First-principles data

At the DFT-HSE06 level, the (11-20) facet of PdAu₃In₃Sn₃ [P3m1, No. 156] (8.9 Å thick film) (remark: doubtful) shows a density of states within about 0.2 eV of the Fermi level of 0.389 states/eV per atom.